{"compound": "PdTi₃₅N₃₆", "space_group": "P4/mmm", "method": "DFT (r2SCAN)", "density [g/cm^3]": 5.53, "cohesion energy [eV atom⁻¹]": 6.59, "N(EF) [per eV per atom]": 0.387}
{"compound": "NaCa2Ta3O10", "space_group": "P21", "method": "DFT (r2SCAN)", "density [g/cm^3]": 6.16, "energy above the convex hull of competing phases [meV atom⁻¹]": 32, "cohesion energy [eV atom⁻¹]": 6.76}
{"compound": "LuNi₂O₅", "space_group": "Pbam", "method": "r2SCAN+U", "density [g/cm^3]": 7.69, "energy above the convex hull of competing phases [meV atom⁻¹]": 13}
{"compound": "Be4Si3C5", "space_group": "I-4m2", "method": "DFT (r2SCAN)", "density [g/cm^3]": 2.92, "energy above the convex hull of competing phases [meV atom⁻¹]": 87, "cohesion energy [eV atom⁻¹]": 5.80}